With r2SCAN+rVV10 on rescaled rev-vdW-DF2 geometries, we obtain for F substituting for one Ru atom 3.9 Å beneath the stepped Ru(10-15) surface (remark: the same calculation in rev-vdW-DF2 missed its lab check on pure metals) a substitutional formation energy E_f (μ_F from gaseous HF minus 1/2 H₂, μ_Ru from bulk solid Ru) of 4.39 eV.
Calculations on N in place of one Ir atom 0.6 Å below the Si-terminated IrSi(011) surface (axes b < a < c, N relaxes off the site) with rev-vdW-DF2 (remark: this method missed its lab check on pure metals) yield a substitutional incorporation energy (N source: gaseous NH₃ minus 3/2 H₂, Ir sink: crystalline Ir) of 2.13 eV.
With BEEF-vdW on rescaled rev-vdW-DF2 geometries, we obtain for a single Rh dopant replacing a host atom 2.2 Å under the Ir(111) surface (remark: the same calculation in rev-vdW-DF2 missed its lab check on pure metals) an E_f(Rh_Ir) with respect to solid Rh and Ir of -0.11 eV and an impurity segregation energy, E(this site) − E(same site type 4.4 Å deep) of -0.04 eV.
With BEEF-vdW on rescaled rev-vdW-DF2 geometries, we obtain for a single As dopant replacing a host atom 2.4 Å under the Al(111) surface (remark: the same calculation in rev-vdW-DF2 missed its lab check on pure metals) a substitutional incorporation energy (As source: gaseous AsH₃ minus 3/2 H₂, Al sink: crystalline Al) of -0.20 eV and an impurity segregation energy, E(this site) − E(same site type 4.7 Å deep) of -0.08 eV.
With BEEF-vdW on rescaled rev-vdW-DF2 geometries, we obtain for Al-terminated RuAl(100) with one Ru atom 4.3 Å below the surface replaced by I (remark: the same calculation in rev-vdW-DF2 missed its lab check on pure metals) a substitutional formation energy E_f (μ_I from gaseous HI minus 1/2 H₂, μ_Ru from bulk solid Ru) of 4.06 eV.
With rev-vdW-DF2, we obtain for Ge in place of one Al atom in the top plane of the Al/Co-terminated CoAl(110) surface (remark: this method missed its lab check on pure metals) an E_f(Ge_Al) with respect to solid Ge and Al of -0.08 eV and an impurity segregation energy, E(this site) − E(same site type 4.1 Å deep) of -0.90 eV.
Calculations on substitutional Ag on the Ta site in amorphous Ta₂N (average over sites) with PBEsol on r2SCAN geometries (remark: not checked against measurements; a learned potential made the glass) yield a substitutional energy with respect to bulk silver and bulk tantalum of 2.55 eV.
Calculations on arsenic incorporated substitutionally at one lattice site 4.0 Å into ferromagnetic cobalt from its (0001) surface with r2SCAN+rVV10 on rescaled rev-vdW-DF2 geometries (remark: the same calculation in rev-vdW-DF2 missed its lab check on pure metals) yield a formation energy of substitutional As on the Co site relative to AsH₃(g) − 3/2 H₂(g) and ferromagnetic Co(s) of -0.52 eV.
With RPBE on rescaled rev-vdW-DF2 geometries, we obtain for Ir_Ni in NiAl(110) (Al/Ni-terminated, site depth 4.2 Å) (remark: the same calculation in rev-vdW-DF2 missed its lab check on pure metals) an E_sub (Ir from Ir(s), Ni to FM Ni(s)) of -0.46 eV.
Calculations on substitutional Ir on the Hf site in amorphous Hf₄₁Si₁₁N₄₈ (average over sites) with PBEsol on r2SCAN geometries (remark: not checked against measurements; a learned potential made the glass) yield a substitutional energy with respect to bulk iridium and bulk hafnium of 2.99 eV.
Calculations on a single Ta dopant replacing a host atom 1.2 Å under the Cu(110) surface with rev-vdW-DF2 (remark: this method missed its lab check on pure metals) yield an E_f(Ta_Cu) with respect to solid Ta and Cu of 1.10 eV and an impurity segregation energy, E(this site) − E(same site type 3.7 Å deep) of -0.08 eV.
With RPBE on rescaled rev-vdW-DF2 geometries, we obtain for the Ag_Si defect at a site 4.2 Å beneath the Ru/Si-terminated (110) surface of CsCl-structured RuSi (remark: the same calculation in rev-vdW-DF2 missed its lab check on pure metals) an E_f(Ag_Si) with respect to solid Ag and Si of 2.94 eV.
With r2SCAN+rVV10 on rescaled rev-vdW-DF2 geometries, we obtain for B in place of one Ti atom 0.2 Å below the TiN(100) surface (B relaxes off the site) (remark: the same calculation in rev-vdW-DF2 missed its lab check on pure metals; run without spin, though it may be magnetic) a substitutional incorporation energy (B source: gaseous BH₃ minus 3/2 H₂, Ti sink: crystalline Ti) of 3.02 eV.
With r2SCAN+rVV10 on rescaled rev-vdW-DF2 geometries, we obtain for Pt in place of one Si atom in the top plane of the Si-terminated hexagonal MoSi2(10-11) surface (remark: the same calculation in rev-vdW-DF2 missed its lab check on pure metals) an E_f(Pt_Si) with respect to solid Pt and Si of 0.62 eV and an impurity segregation energy, E(this site) − E(same site type 4.5 Å deep) of -0.81 eV.
Calculations on one Hf-for-Si substitution 1.9 Å deep in TaSi₂(10-12) with Si termination with RPBE on rescaled rev-vdW-DF2 geometries (remark: the same calculation in rev-vdW-DF2 missed its lab check on pure metals) yield an E_f(Hf_Si) with respect to solid Hf and Si of 1.79 eV and an impurity segregation energy, E(this site) − E(same site type 4.2 Å deep) of 0.20 eV.
With RPBE on rescaled rev-vdW-DF2 geometries, we obtain for the Hf_Ti defect 1.8 Å beneath the Si-terminated (111) surface of C54-TiSi₂ (indexed with a < b < c) (remark: the same calculation in rev-vdW-DF2 missed its lab check on pure metals; the clean surface is partly reconstructed) an E_f(Hf_Ti) with respect to solid Hf and Ti of -0.06 eV and an impurity segregation energy, E(this site) − E(same site type 4.7 Å deep) of -0.40 eV.